Formula, Space group, System, Functional, Remark, Result, observed
Sr₄YPt₄, #12, -, GGA-PBEsol, -, density of states within about 0.4 eV of the Fermi level 0.491 states/eV per atom, -
Ca₂Ni₃GaSi₄, #115, "hafnium replacing calcium (Hf_Ca), 1 in 8", OFR2, -, density of states within about 0.4 eV of the Fermi level 0.373 states/eV per atom, -
Co2Pt3Ni4, C2/m, "Mn substituting for Pt (next to 3 Co, 7 Ni and 2 Pt), 1 in 12", r²SCAN, -, lattice constant a 11.02 Å; lattice constant b 3.590 Å; lattice constant c 5.891 Å; mean distance from the doped site to its 12 nearest neighbours 2.589 Å; change in volume per atom -0.372 %, -
CsCl₂, #139, -, r²SCAN, -, volume 39.5 Å³ per atom, -
Heusler Co₂MnGa, -, -, DFT-LDA, -, density of states within about 0.4 eV of the Fermi level 0.706 states/eV per atom; spin polarisation near the Fermi level 64.98 %; largest spin moment on one atom 2.485 μB, "ordered moment = 3 μB (L21, for Mn)"
Pd₃AgCu₂, #164, "(10-10) slab, 9.4 Å film", r²SCAN, -, density of states within about 0.2 eV of the Fermi level 0.533 states/eV per atom, -
Zr₂ZnAl, #139, "gallium replacing aluminum (Ga_Al), 1 in 8", r²SCAN+rVV10, -, substitution energy -0.34 eV, -
BaCdOPo, #186, -, r²SCAN+D4, doubtful: it includes the strain energy of another functional's geometry, energy of formation -1.63 eV per atom, -
PtTeSe4, C2/m, "As substituting for Se (2-fold site), 1 in 24", N12, -, density of states within about 0.4 eV of the Fermi level 0.377 states/eV per atom, -
AgZn₂GaS₄, -, "(100) slab, about 11 Å thick ({110} on the underlying tetragonal axes), with Se for the outermost S", HSE, -, calculated band gap 2.20 eV, -
CoCl₃, -, "neutral cobalt vacancy defect (Vac_Co) in a sheet, 32-atom cell", HISS, doubtful, calculated widest gap near the Fermi level 1.218 eV, -
InRhF₆, #12, "isolated sheet, 1 layer", HSE06+D3, -, ionization potential 8.94 eV, -
β-WB, Cmcm, -, r²SCAN, -, energy of formation -0.36 eV per atom, "WB (tetragonal, I41/amd): formation enthalpy = -71.1 kJ/mol (298 K)"
Sr2NiGe, R3m, "neutral Sr vacancy (site 1 of 2), 28-atom cell", GGA-PBEsol, -, density of states within about 0.4 eV of the Fermi level 0.856 states/eV per atom, -
HfZr₃CN₃, #99, "neutral carbon vacancy defect (Vac_C), 32-atom cell", HSE, -, density of states within about 0.4 eV of the Fermi level 0.260 states/eV per atom, -
Fe2IrRh6, C2/m, "(001) surface, 12.9 Å film", CHGNet 0.3.0 (machine-learned potential), -, surface energy 1.39 J/m², -